DFT results

β-Si3N4(0001) with 6.0 NH2 and 6.0 NH per nm², band of the rock of CH2 bonded to C and N (mixed with the rock of CH3 bonded to C; the lower in wavenumber of 2 such; one mode per cell) at the reacting site before the step N-Hf(NH2)(NEtMe)2* + NH3 → N-Hf(NH2)2(NEtMe)* + HNEtMe (earlier: Hf(NEtMe)4 binds at N-H and loses NEtMe as HNEtMe, then NH3 replaces the grafted group's NEtMe with NH2, releasing HNEtMe), 1.5 nm² cell; r²SCAN+rVV10 (remark: such values missed their lab check in r2SCAN+rVV10); harmonic wavenumber 803 cm^-1; harmonic wavenumber after deuteration (H → D) 590 cm^-1
α-cristobalite SiO2(101) with 4.9 single silanols per nm², band of the symmetric N-H stretch of NH2 bonded to N and Ru (one mode per cell) at the reacting site after the step O-Ru(EtCp)* + N2H4 → O-Ru(NHNH2)* + EtCpH (earlier: Ru(EtCp)(dmpd) binds at O-H and loses dmpd as Hdmpd; dmpd = 2,4-dimethylpentadienyl), 1.6 nm² cell; r²SCAN+rVV10 (remark: such values missed their lab check in r2SCAN+rVV10; the product may have lower forms); harmonic wavenumber 3397 cm^-1; band position with Morse anharmonic correction 3226 cm^-1; harmonic wavenumber after deuteration (H → D) 2450 cm^-1
4H-SiC (P63mc), Al on Si's site next to interstitial O, 4H polytype, charge +1, Cs symmetry, local vibrational mode: the 3rd highest of 4, mainly a stretch of Si-O, in a phonon gap; RPBE at r²SCAN's lattice (remark: its lab check passed, but had no case like this); harmonic wavenumber 676 cm^-1
α-quartz germanium dioxide, nearest-neighbor Hᵢ–Al_Ge pair, charge 0, C1 symmetry, local vibrational mode: the 2nd highest of 6, a bend or wag of H across its bond to O; r2SCAN; harmonic wavenumber 1190 cm^-1; harmonic frequency ω with an O atom 0.98 Å away from the defect's H labeled as ¹⁸O instead of ¹⁶O 1184 cm^-1
bare amorphous InGaZnO4, band of the rock of CH3 bonded to Al (mixed with the Al-C stretch of CH3 bonded to Al; the 3rd highest in wavenumber of 4 such; one mode per cell) at the reacting site before the step AlMe2* → AlMe* + Me* (earlier: AlMe3 monomer dissociates at its bond to Me), 1.2 nm² cell; rev-vdW-DF2 (remark: such values missed their lab check in r2SCAN+rVV10; one small patch, and a learned potential made the glass); harmonic wavenumber 602 cm^-1
cubic yttrium oxide (#206), N_O, charge +4, C1 symmetry, local vibrational mode: the 2nd highest of 3, an asymmetric O-N-O stretch; HSE06 at r²SCAN's lattice (remark: its lab check passed, but had no case like this); harmonic wavenumber 1009 cm^-1
bare Ru(0001), band of the twist of CH2 bonded to three Ru (mixed with the antisymmetric Ru-C stretch of CH2 bonded to three Ru; one mode per cell) at the reacting site after the step Me* → CH2* + H* (earlier: Me is adsorbed alone), 1.0 nm² cell; rev-vdW-DF2 (remark: such values missed their lab check in r2SCAN+rVV10; the product may have lower forms); harmonic wavenumber 421 cm^-1
H-terminated diamond(111) (one H per surface C atom), band of the antisymmetric C-H stretch of CH3 bonded to N (the higher in wavenumber of 2 such; 3 modes per cell) at the reacting site after the step C-H* + Hf(NMe2)4 → C-Hf(NMe2)3* + HNMe2, 0.9 nm² per periodic cell; PBEsol (remark: the product may have lower forms); harmonic band position averaged over modes with intensities as weights 2975 cm^-1
bare iridium (111) substrate, band of the C-C stretch of CH bonded to two C and Pt (mixed with the bend of CH bonded to two C and Pt; bend of CH bonded to two C, Ir and Pt; the highest in wavenumber of 3 such; one mode per cell) at the reacting site after the step Pt(MeCp)Me3 → C9H15Pt* + H* (Pt(MeCp)Me3 dissociates at a C-H bond of the ring's methyl), 1.0 nm² per periodic cell; r²SCAN+rVV10 (remark: such values missed their lab check in r2SCAN+rVV10; the product may have lower forms); harmonic wavenumber 1430 cm^-1
bare rhodium (111) substrate, band of the symmetric Rh-N stretch of NH bonded to N and two Rh (mixed with the skeletal bend at NH bonded to N and two Rh; skeletal bend at Rh bonded to N and 9 Rh; one mode per cell) at the reacting site after the step N2H4 → NHNH2* + H* (N2H4 dissociates at a bond to H), 1.0 nm² per periodic cell; r²SCAN+rVV10 (remark: such values missed their lab check in r2SCAN+rVV10; the product may have lower forms); harmonic wavenumber 501 cm^-1; harmonic wavenumber after deuteration (H → D) 466 cm^-1
hydroxylated monoclinic HfO₂(1̄11) slab carrying 2.3 bridging and 2.3 terminal OH groups per square nanometer, band of the bend of CH bonded to two C and Ru (mixed with the C-C stretch of CH bonded to two C and Ru; the 2nd highest in wavenumber of 4 such; 2 modes per cell) at the reacting site after the step O-H* + Ru(EtCp)(dmpd) → O-Ru(EtCp)* + Hdmpd (dmpd = 2,4-dimethylpentadienyl), 1.3 nm² per periodic cell; r²SCAN+rVV10 (remark: such values missed their lab check in r2SCAN+rVV10; the product may have lower forms); harmonic band position averaged over modes with intensities as weights 1222 cm^-1
germanium, nearest-neighbor N_Ge–B_Ge pair, at the measured lattice, charge 0, C3v symmetry, local vibrational mode: the highest of 3, 2-fold degenerate; HSE06; harmonic frequency calculated in the 64-atom host supercell with one k-point 637 cm^-1